Simulation summary

* LuSeH in P$\bar{6}$m2, hexagonal: GGA-PBEsol maximum zone-centre phonon frequency ω$_{max}$ of the modelled cell 1140 cm-1
* AlInPAs in Pmm2, orthorhombic, (010) in-plane biaxial strain of -1.2%: LDA strain energy 3.200 meV/atom, mean in-plane stress σ$_∥$ (positive = tensile) -1.730 GPa
* Mg$_3$Cd$_2$S$_3$Se$_2$ in R3m, rhombohedral: GGA-PBEsol calculated E$_{gap}$ 1.45 eV
* TlPO$_4$ in I$\bar{4}$, tetragonal: SG4 lowest Γ-point phonon frequency excluding acoustic modes (imaginary reported as negative) 94.37 cm-1
* ZnAuAl$_2$Ba in I4mm, tetragonal: MS-B86bl (remark: doubtful: it includes the strain energy of another functional's geometry) E$_f$ -0.45 eV/atom
* SnAg in Pmma, orthorhombic, fixed AgAl cell: vdW-DF3-opt1 electronic density of states near the Fermi level (within about 0.2 eV) 0.315 states/eV per atom, mean Fermi velocity ⟨v$_F$⟩ 10.45 10⁵ m/s
* AlSn$_3$Ca$_2$ in P1, triclinic: HISS calculated E$_{gap}$ 0.00 eV
* In3AlN4 in P-43m, +2% biaxial strain in the (001) plane: PBE0 calculated E$_{gap}$ 2.06 eV
* Pd$_2$CaSb in R$\bar{3}$m, rhombohedral: revTPSS electronic density of states near the Fermi level (within about 0.2 eV) 0.427 states/eV per atom, mean Fermi velocity ⟨v$_F$⟩ 6.406 10⁵ m/s
* PoTeSe$_4$ in P2/m, monoclinic: HSE06+D3(BJ) calculated direct band gap 0.632 eV
* Al$_2$Cu$_2$Ag$_2$ZrHf in P$\bar{4}$m2, tetragonal: GGA-PBEsol incompressibility 137 GPa
* InAgCu in Cc, monoclinic: PET-OMat-S (machine-learned potential) E$_f$ 0.02 eV/atom
* PbHfO$_4$ in Pmmm, orthorhombic: LDA E$_f$ -2.55 eV/atom
* In2AlGaSe4 in P1, -1.6% biaxial strain in the (001) plane: r²SCAN atomic volume 27.4 Å3/atom
* PtAs2 in Pa-3: GGA-PBEsol calculated E$_{gap}$ 0.21 eV; vs measured: band gap 0.8 eV (thermal gap)
* TaTiW2 in Fm-3m: HISS electronic density of states near the Fermi level (within about 0.2 eV) 0.952 states/eV per atom, mean Fermi velocity ⟨v$_F$⟩ 6.336 10⁵ m/s
* Mg$_4$K$_2$Cs$_2$SbAs$_3$ in I4mm, tetragonal, (001) in-plane biaxial strain of -0.75%: PET-OMAD-S (machine-learned potential) (remark: without LO-TO splitting) top zone-centre optical mode 304 cm-1
* Ga3NPSb in P1: HSE06 calculated E$_{gap}$ 0.00 eV
* Mg2CdZnO4 in R-3m, +3% uniaxial strain along [0001], other dimensions held: r²SCAN calculated direct band gap 2.159 eV
* PtK$_2$F$_6$ in Fm$\bar{3}$m, cubic: vdW-DF2 elastic stiffness c44 11.05 GPa, polycrystalline Poisson's ratio ν (Hill average) 0.324, polycrystalline P-wave velocity 3.168 km s⁻¹, speed of sound (shear waves, polycrystal) 1.617 km s⁻¹, Debye temperature from elastic constants 211.7 K
* PbHf$_4$GeAs$_6$ in I$\bar{4}$2m, tetragonal: LAK electronic density of states near the Fermi level (within about 0.4 eV) 0.388 states/eV per atom
* Mo$_3$NbTa in R3m, rhombohedral: OFR2 E$_f$ -0.14 eV/atom
* Rh$_2$VMg in P4/mmm, tetragonal: r²SCAN lowest Γ-point phonon frequency excluding acoustic modes (imaginary reported as negative) 100.5 cm-1
* Mg4SnGeO8 in F-43m: HLE16 (remark: doubtful) hole conductivity effective mass (directional harmonic mean) 1.194 m₀
* BeHgMg2Se4 in R3m: MACE-MPA-0 (machine-learned potential) (remark: without LO-TO splitting) top zone-centre optical mode 512 cm-1
* SnPb$_2$STe$_2$ in P3m1, trigonal, pressure: 6 GPa: LDA atomic volume 26.3 Å3/atom
* AlGa$_2$NP$_2$ in P3m1, trigonal: WC (remark: doubtful: it includes the strain energy of another functional's geometry) E$_f$ -0.36 eV/atom
* Ga$_6$Ir$_2$CeLa in Amm2, orthorhombic, (001) in-plane biaxial strain of +2%: HISS electronic density of states near the Fermi level (within about 0.2 eV) 0.498 states/eV per atom, strain energy 4.915 meV/atom, mean in-plane stress σ$_∥$ (positive = tensile) 2.039 GPa
* Bi$_3$SbS$_3$Te$_3$ in Pm, monoclinic: r2SCAN+D3(BJ) E$_f$ -0.34 eV/atom
* AlGa$_2$Tl$_2$Sb$_5$ in R3m, rhombohedral: GGA-PBEsol lowest Γ-point phonon frequency excluding acoustic modes (imaginary reported as negative) 19.88 cm-1
* Ti$_3$Ge in Pm$\bar{3}$n, cubic: HSE06 lowest Γ-point phonon frequency excluding acoustic modes (imaginary reported as negative) 117.8 cm-1
* InRh$_2$Y$_2$ in Immm, orthorhombic: GGA-PBEsol lowest Γ-point phonon frequency excluding acoustic modes (imaginary reported as negative) 84.28 cm-1, electron-phonon coupling constant λ 0.436, electron mean free path λ (300 K) 5.529 nm